| Crystal | Space group | Case | Functional | δIS (Ir, rel. to Ir metal) [mm/s] |
|---|---|---|---|---|
| Ni9IrGa2 | P4/mmm | iridium-193 Mössbauer spectra | DFT-r2SCAN | 0.92 |
| Ti4IrAg | P4/mmm | 193Ir Mössbauer spectrum | DFT-r2SCAN | 1.46 |
| Y2RhIrGa2 | Pmc2_1 | iridium-193 Mössbauer spectra | DFT-r2SCAN | 0.62 |
| iridium trifluoride | Fd-3m | iridium-193 Mössbauer spectra | DFT-r2SCAN | -3.17 |
| Fe3Co2Ir | Cmmm | iridium-193 Mössbauer spectra | DFT-r2SCAN | 0.51 |
| Ba7Ir(BO3)6 | R-3 | iridium-193 Mössbauer spectra | DFT-r2SCAN | -1.42 |
| Ca2IrGa3 | R-3m | 193Ir Mössbauer spectrum | DFT-r2SCAN | -0.25 |
| RhIrCu | P63mc | 193Ir Mössbauer spectrum | DFT-r2SCAN | 0.42 |
| Sr2IrAgC | P4/mmm | iridium-193 Mössbauer spectra | DFT-r2SCAN | 1.74 |
| WMnIr2 | I4/mmm | iridium-193 Mössbauer spectra | DFT-r2SCAN | 0.85 |
| KIrF5 | C2/c | iridium-193 Mössbauer spectra | DFT-r2SCAN | -1.82 |
| Mg2IrSi2 | P4/mbm | iridium-193 Mössbauer spectra | DFT-r2SCAN | 0.29 |